Task: estimate the DFT (PBEsol) result for BiHf6HgPb [P-6, no. 174] (remark: doubtful).
Answer: energy of mixing ΔE_mix (reference states: Hf6HgBi2 and Hf6HgPb2, both in space group P-62m) -1.640 meV atom⁻¹